Simulation summary

## La2AgCu3As4 (P-4m2), neutral La vacancy, 30-atom cell
r²SCAN+D3(BJ)-ATM results
electronic DOS in a window of about ±0.4 eV centered on the Fermi energy: 0.269 states/eV per atom